Computed values

Calculations on C5H3N3OS in C2/c with r²SCAN+rVV10 yield an electron density of states mass of 1.8 m_e, an effective density of conduction states at 300 K of 6.2e+19 per cm³, a distance to the next conduction band of 0.00 eV, a hole mass of 2.0 m_e, a hole density of states mass of 2.4 m_e and an effective density of valence states at 300 K of 9.4e+19 per cm³.
Calculations on Cs4LaCe3S8 in R-3m with r²SCAN+rVV10 yield an electron density of states mass of 0.94 m_e, an effective density of conduction states at 300 K of 2.3e+19 per cm³, a distance to the next conduction band of its spin of 0.00 eV, a distance to the conduction bottom of the other spin of 0.08 eV, a hole density of states mass of 21 m_e and an effective density of valence states at 300 K of 2.5e+21 per cm³.
Calculations on hcp Kr in P6_3/mmc with r²SCAN+rVV10 yield an electron density of states mass of 0.45 m_e, an effective density of conduction states at 300 K of 7.6e+18 per cm³, a distance to the next conduction band of 2.28 eV, a hole mass of 5.1 m_e, a hole density of states mass of 10 m_e and an effective density of valence states at 300 K of 8e+20 per cm³.
With r²SCAN+rVV10, we obtain for RbHoSe4 in P4/nbm an electron density of states mass of 2.1 m_e, an effective density of conduction states at 300 K of 7.6e+19 per cm³, a distance to the next conduction band of 0.31 eV, a hole mass of 0.45 m_e, a hole density of states mass of 1.1 m_e and an effective density of valence states at 300 K of 2.8e+19 per cm³.